r²SCAN run on Ca2MgAl2Si3O12(100) surface in P-1, 2 O (out of Si2O4) termination above Si2O2 (out of Si2O4) and O finished: filled surface-state level above Ev = 1.10 eV, surface LUMO depth below the bulk conduction band minimum = 0.49 eV, mean in-plane tensile surface stress = 2.4 N/m
r²SCAN run on palmierite-type Ba3Nb2O8 in R-3m, (10-11) surface, ending in half a plane of Ba over Ba and O finished: filled surface-state level above Ev = 0.26 eV, mean in-plane tensile surface stress = 0.1 N/m
r²SCAN run on CaAgGe2O6 in C2/c, (010) surface, ending in 2 O over Ag finished: filled surface-state level above Ev = 0.13 eV, mean in-plane tensile surface stress = 0.6 N/m
r²SCAN run on krieselite (Al2GeO4F2), (010) slab, F termination above AlO finished: filled surface-state level above Ev = 0.22 eV, mean in-plane tensile surface stress = 0.0 N/m
r²SCAN run on SiO2(010) surface in Cc, O termination above Si finished: filled surface-state level above Ev = 2.86 eV, surface LUMO depth below the bulk conduction band minimum = 1.08 eV, mean in-plane tensile surface stress = 0.8 N/m
r²SCAN run on strontium bismuth vanadium oxide Sr2BiV3O11 in P-1, (100) slab, a half layer of O termination above O, a half layer of O and V finished: filled surface-state level above Ev = 0.19 eV, mean in-plane tensile surface stress = 1.0 N/m
r²SCAN run on Rb3NpO4(OH)2·H2O(010) surface in P21/c, OH termination above RbH finished: filled surface-state level above Ev = 0.11 eV, mean in-plane tensile surface stress = 0.2 N/m
r²SCAN run on Er2Si2O7(111) surface in C2/m, O termination above ErO (remark: 4f levels left out) finished: filled surface-state level above Ev = 0.25 eV, surface LUMO depth below the bulk conduction band minimum = 0.38 eV, mean in-plane tensile surface stress = -0.2 N/m
r²SCAN run on eitelite Na2Mg(CO3)2(01-12) surface, O termination above Na finished: filled surface-state level above Ev = 0.52 eV, mean in-plane tensile surface stress = 1.2 N/m
r²SCAN run on thallium scandium molybdenum oxide TlScMo2O8 in P-3m1, (10-10) slab, O (out of MoO2) termination above MoO (out of MoO2) and 2 O finished: filled surface-state level above Ev = 0.78 eV, mean in-plane tensile surface stress = 0.3 N/m
r²SCAN run on terbium gallium oxide Tb3GaO6 in Cmc21, (010) slab, 2 O termination above O (remark: 4f levels left out) finished: filled surface-state level above Ev = 0.68 eV, surface LUMO depth below the bulk conduction band minimum = 0.61 eV, mean in-plane tensile surface stress = 1.4 N/m
r²SCAN run on calcium tungsten oxide Ca3WO6 in R-3, (21-34) slab, Ca termination above CaO3 finished: filled surface-state level above Ev = 1.15 eV, mean in-plane tensile surface stress = 0.1 N/m
r²SCAN run on high-temperature clinoenstatite (MgSiO3), (010) slab, a half layer of O termination above Mg finished: filled surface-state level above Ev = 0.66 eV, surface LUMO depth below the bulk conduction band minimum = 0.21 eV, mean in-plane tensile surface stress = 0.7 N/m
r²SCAN run on Sc2GeO5(100) surface in C2/c, O termination above ScO, GeO, ScO, O, O, ScO, GeO, ScO, O, O and ScO finished: filled surface-state level above Ev = 0.12 eV, surface LUMO depth below the bulk conduction band minimum = 0.32 eV, mean in-plane tensile surface stress = 0.8 N/m
r²SCAN run on KY(SeO3)2(001) surface in Pnma, 2 O termination above Se and Y finished: filled surface-state level above Ev = 0.23 eV, mean in-plane tensile surface stress = 0.1 N/m
r²SCAN run on ZnAl2Se4 in Fd-3m, (111) surface, ending in half a plane of Al over Se finished: filled surface-state level above Ev = 1.29 eV, mean in-plane tensile surface stress = -2.7 N/m
r²SCAN+rVV10 run on ordered Cd0.25Zn0.75Te(210) surface in P-43m, a half layer of Zn termination above Te finished: filled surface-state level above Ev = 0.47 eV, mean in-plane tensile surface stress = 0.1 N/m
r²SCAN run on lutetium cadmium sulfide Lu2CdS4 in Fd-3m, (110) slab, a half layer of Lu termination above S finished: filled surface-state level above Ev = 0.64 eV, mean in-plane tensile surface stress = 0.0 N/m
r²SCAN run on sodium platinum selenide Na2PtSe2 in Cmc21, (010) slab, Se termination above Na finished: filled surface-state level above Ev = 0.55 eV, mean in-plane tensile surface stress = -0.2 N/m
r²SCAN run on strontium gallium oxide Sr5Ga6O14 in P21/c, (101) slab, a half layer of O termination above a half layer of O and O finished: filled surface-state level above Ev = 0.33 eV, surface LUMO depth below the bulk conduction band minimum = 0.15 eV, mean in-plane tensile surface stress = 0.1 N/m
r²SCAN run on tin fluoride SnF3 in Fm-3m, (100) slab, F termination above Sn2F4 finished: filled surface-state level above Ev = 0.21 eV, mean in-plane tensile surface stress = 0.9 N/m
r²SCAN run on 3R-CuRhO2(01-12) surface, O termination above CuRh finished: filled surface-state level above Ev = 0.20 eV, surface LUMO depth below the bulk conduction band minimum = 0.14 eV, mean in-plane tensile surface stress = 0.7 N/m
r²SCAN run on yttrium cobalt aluminum sulfide Y3CoAlS7 in P63, (10-10) slab, S termination above S and Y finished: filled surface-state level above Ev = 0.16 eV, mean in-plane tensile surface stress = 1.6 N/m
r²SCAN run on vanadium tungsten oxide V2WO8 in Cm, (010) slab, V2WO8 termination above V2WO8 finished: filled surface-state level above Ev = 0.94 eV, mean in-plane tensile surface stress = 1.9 N/m
r²SCAN+rVV10 run on Sc2Te5O13(021) surface in P-1, 2 O termination above Sc2Te3O7 finished: filled surface-state level above Ev = 0.25 eV, mean in-plane tensile surface stress = -0.6 N/m
r²SCAN run on K2Be(SeO4)2·2H2O(011) surface in P21/c, OH termination above O finished: filled surface-state level above Ev = 0.65 eV, mean in-plane tensile surface stress = 0.1 N/m
r²SCAN run on SrCu2S2 in Pnma, (100) surface, ending in half a plane of Sr over S finished: filled surface-state level above Ev = 0.49 eV, mean in-plane tensile surface stress = -0.7 N/m
r²SCAN run on rock-salt CaS in Fm-3m, (110) surface, ending in CaS over CaS finished: filled surface-state level above Ev = 0.49 eV, mean in-plane tensile surface stress = 0.6 N/m
r²SCAN run on magnesium zinc nitride Mg8ZnN6 in P63/mcm, (10-10) slab, Mg3N2 termination above Mg2ZnN2 finished: filled surface-state level above Ev = 0.28 eV, surface LUMO depth below the bulk conduction band minimum = 0.23 eV, mean in-plane tensile surface stress = 1.2 N/m
r²SCAN run on BaPO3F in P21/c, (110) surface, ending in F over O and O finished: filled surface-state level above Ev = 0.55 eV, surface LUMO depth below the bulk conduction band minimum = 0.17 eV, mean in-plane tensile surface stress = 0.5 N/m
r²SCAN run on Ba6SrZr(BO3)6(11-20) surface in R-3, a half layer of Ba2O2 termination above Ba finished: filled surface-state level above Ev = 0.28 eV, mean in-plane tensile surface stress = 0.6 N/m
r²SCAN run on RbVO2(SeO4)·3H2O(100) surface in P21, O (out of OSe) termination above H (out of OH), O (out of OH), O, Se (out of OSe) and H finished: filled surface-state level above Ev = 0.17 eV, mean in-plane tensile surface stress = 0.4 N/m